Simulation summary

| crystal | space group | theory | result |
|---|---|---|---|
| HgPd₂Te₃ | P3̄m1, no. 164 | r2SCAN+rVV10 | theoretical density 9.01 g cm⁻³; ΔE vs. competing phases -30 meV atom⁻¹; cohesive energy of the solid 3.20 eV atom⁻¹; density of states at the Fermi energy 0.22 per eV per atom |
| PtTeICl | P2₁/m, no. 11 | rev-vdW-DF2 | theoretical density 7.84 g cm⁻³; ΔE vs. competing phases -31 meV atom⁻¹ |
| half-Heusler CoMnTe | - | r2SCAN | theoretical density 8.03 g cm⁻³; ΔE vs. competing phases 257 meV atom⁻¹; cohesive energy of the solid 3.56 eV atom⁻¹; density of states at the Fermi energy 0.41 per eV per atom |
| AlRhO₃ | P6₃/mmc, no. 194 | r2SCAN | theoretical density 5.98 g cm⁻³; ΔE vs. competing phases 39 meV atom⁻¹; cohesive energy of the solid 5.59 eV atom⁻¹ |
| Ba₃ZnON₂ | P4/mmm, no. 123 | r2SCAN | theoretical density 5.51 g cm⁻³; ΔE vs. competing phases 9 meV atom⁻¹ |
| Ti₅ON₄ | I4/m, no. 87 | r2SCAN | theoretical density 5.41 g cm⁻³; ΔE vs. competing phases 15 meV atom⁻¹; cohesive energy of the solid 6.64 eV atom⁻¹; density of states at the Fermi energy 0.37 per eV per atom |
| Tc₂N | P6₃/mmc, no. 194 | r2SCAN | theoretical density 10.44 g cm⁻³; ΔE vs. competing phases -27 meV atom⁻¹; cohesive energy of the solid 5.98 eV atom⁻¹; density of states at the Fermi energy 0.46 per eV per atom |
| Ti₂FeSi₂ | C2/m, no. 12 | r2SCAN+rVV10 | theoretical density 4.98 g cm⁻³; ΔE vs. competing phases 61 meV atom⁻¹; cohesive energy of the solid 5.54 eV atom⁻¹; density of states at the Fermi energy 0.42 per eV per atom |